Simulation summary

formula  symmetry  case  method  remark  result
diamond cubic Si  Fd-3m  Pt on Si's site next to interstitial Na, in its lowest form at each charge  HSE06  the spin is unsure  CTL (+1/0) referenced to the valence band edge, cell volume changed hydrostatically by -1.5% 0.544 eV; CTL (+1/0) referenced to the valence band edge, cell volume changed hydrostatically by +1.5% 0.544 eV; Ev-referenced +1/0 charge-state transition energy at -2% biaxial strain in the (001) plane, most favourable orientation 0.538 eV; Ev-referenced +1/0 charge-state transition energy at +2% biaxial strain in the (001) plane, most favourable orientation 0.306 eV; (+1/0) charge transition level above the VBM at -1% strain under uniaxial stress along [110], most favorable defect orientation 0.482 eV; (+1/0) charge transition level above the VBM at +1% strain under uniaxial stress along [110], most favorable defect orientation 0.493 eV
corundum (aluminum(III) oxide)  -  platinum replacing aluminum, in its lowest form at each charge  HSE06  the supercell may bias an open shell's anisotropy; not checked against measurements  CTL (+1/0) referenced to the valence band edge, cell volume changed hydrostatically by -1.5% 4.165 eV; CTL (+1/0) referenced to the valence band edge, cell volume changed hydrostatically by +1.5% 4.047 eV; ε(+1/0) − E_VBM at -2% biaxial (001) strain 4.169 eV; ε(+1/0) − E_VBM at +2% biaxial (001) strain 3.823 eV; (+1/0) charge transition level above the VBM at -1% strain under uniaxial stress along [100], most favorable defect orientation 4.083 eV; (+1/0) charge transition level above the VBM at +1% strain under uniaxial stress along [100], most favorable defect orientation 4.022 eV
4H-SiC  P63mc  Be on Si's site next to Sc on Si's site, in its lowest form at each charge  HSE06  not checked against measurements  CTL (0/-1) referenced to the valence band edge, cell volume changed hydrostatically by -1.5% 0.383 eV; CTL (0/-1) referenced to the valence band edge, cell volume changed hydrostatically by +1.5% 0.521 eV; (0/-1) charge transition level above the VBM at -1% strain under uniaxial stress along [100], most favorable defect orientation 0.299 eV; (0/-1) charge transition level above the VBM at +1% strain under uniaxial stress along [100], most favorable defect orientation 0.396 eV
beta-trisilicon tetranitride  -  hydrogen interstitial adjacent to titanium replacing silicon, in its lowest form at each charge  HSE06  the supercell may bias an open shell's anisotropy; not checked against measurements  CTL (0/-1) referenced to the valence band edge, cell volume changed hydrostatically by -1.5% 2.978 eV; CTL (0/-1) referenced to the valence band edge, cell volume changed hydrostatically by +1.5% 3.014 eV; ε(0/-1) − E_VBM at -2% biaxial (001) strain 2.953 eV; ε(0/-1) − E_VBM at +2% biaxial (001) strain 3.095 eV; (0/-1) charge transition level above the VBM at -1% strain under uniaxial stress along [100], most favorable defect orientation 3.022 eV; (0/-1) charge transition level above the VBM at +1% strain under uniaxial stress along [100], most favorable defect orientation 3.023 eV
hafnium zirconate  Pc  titanium replacing hafnium adjacent to magnesium replacing hafnium, an ordered alloy, in its lowest form at each charge  HSE06  the pair may not be bound; the supercell may bias an open shell's anisotropy; its two charges lie on unlike sites or axes; not checked against measurements  CTL (-2/-3) referenced to the valence band edge, cell volume changed hydrostatically by -1.5% 4.223 eV; CTL (-2/-3) referenced to the valence band edge, cell volume changed hydrostatically by +1.5% 4.070 eV; ε(-2/-3) − E_VBM at -2% biaxial (001) strain 4.266 eV; ε(-2/-3) − E_VBM at +2% biaxial (001) strain 4.076 eV; Fermi level above EV at which the stable charge state changes between -2 and -3, at -1% strain under uniaxial stress along [100] 4.114 eV; Fermi level above EV at which the stable charge state changes between -2 and -3, at +1% strain under uniaxial stress along [100] 4.167 eV
wurtzite gallium mononitride  P63mc  iron replacing gallium adjacent to arsenic replacing nitrogen, in its lowest form at each charge  HSE06  not checked against measurements  CTL (0/-1) referenced to the valence band edge, cell volume changed hydrostatically by -1.5% 2.674 eV; CTL (0/-1) referenced to the valence band edge, cell volume changed hydrostatically by +1.5% 2.623 eV; ε(0/-1) − E_VBM at -2% biaxial (001) strain 2.622 eV; ε(0/-1) − E_VBM at +2% biaxial (001) strain 2.511 eV; (0/-1) charge transition level above the VBM at -1% strain under uniaxial stress along [100], most favorable defect orientation 2.603 eV; (0/-1) charge transition level above the VBM at +1% strain under uniaxial stress along [100], most favorable defect orientation 2.607 eV
monoclinic hafnium(IV) oxide  P21/c  tungsten replacing hafnium adjacent to aluminum replacing hafnium, in its lowest form at each charge  HSE06  the supercell may bias an open shell's anisotropy; its two charges lie on unlike sites or axes; not checked against measurements  CTL (+1/0) referenced to the valence band edge, cell volume changed hydrostatically by -1.5% 3.226 eV; CTL (+1/0) referenced to the valence band edge, cell volume changed hydrostatically by +1.5% 3.242 eV; ε(+1/0) − E_VBM at -2% biaxial (001) strain 3.315 eV; ε(+1/0) − E_VBM at +2% biaxial (001) strain 3.274 eV; Fermi level above EV at which the stable charge state changes between +1 and 0, at -1% strain under uniaxial stress along [100] 3.270 eV; Fermi level above EV at which the stable charge state changes between +1 and 0, at +1% strain under uniaxial stress along [100] 3.173 eV
α-quartz SiO2  P3221  N on O's site next to Zr on Si's site, in its lowest form at each charge  HSE06  the supercell may bias an open shell's anisotropy; depends on the cell's size; not checked against measurements  CTL (+2/+1) referenced to the valence band edge, cell volume changed hydrostatically by -1.5% 1.529 eV; CTL (+2/+1) referenced to the valence band edge, cell volume changed hydrostatically by +1.5% 1.462 eV; ε(+2/+1) − E_VBM at -2% biaxial (001) strain 1.588 eV; ε(+2/+1) − E_VBM at +2% biaxial (001) strain 1.388 eV; (+2/+1) charge transition level above the VBM at -1% strain under uniaxial stress along [100], most favorable defect orientation 1.528 eV; (+2/+1) charge transition level above the VBM at +1% strain under uniaxial stress along [100], most favorable defect orientation 1.474 eV
β-Ga2O3  C2/m  Ca on Ga's site next to Sn on Ga's site, in its lowest form at each charge  HSE06  the supercell may bias an open shell's anisotropy; not checked against measurements  CTL (+1/0) referenced to the valence band edge, cell volume changed hydrostatically by -1.5% 0.485 eV; CTL (+1/0) referenced to the valence band edge, cell volume changed hydrostatically by +1.5% 0.496 eV; ε(+1/0) − E_VBM at +2% biaxial (001) strain 0.392 eV; Fermi level above EV at which the stable charge state changes between +1 and 0, at -1% strain under uniaxial stress along [100] 0.481 eV; Fermi level above EV at which the stable charge state changes between +1 and 0, at +1% strain under uniaxial stress along [100] 0.476 eV